Task: estimate the evGW0 from r2SCAN result for MgZn2S3 [Cmc21].
Answer: lowest direct quasiparticle bandgap at the evGW₀ level 4.60 eV

Q: What does AMSET without the carriers' screening of phonons (r2SCAN's bands fitted to HSE06's, with spin-orbit coupling) give for kesterite Cu2ZnSiTe4?
A: The electron mobility at room temperature (AMSET) is 477 cm²/Vs, the peak n-type thermoelectric power factor S²σ at room temperature from AMSET is 14.1 μW/(cm K²), the AMSET-predicted Seebeck coefficient α at room temperature for 10¹⁹ cm⁻³ electron doping is -208 μV/K, the maximum n-type thermoelectric figure of merit at room temperature for an assumed κL is 0.35, the electron mobility μe at room temperature along the second-highest-mobility axis (AMSET) is 507 cm²/Vs and the electron POP scattering rate at room temperature (undoped crystal) is 10.1 per ps.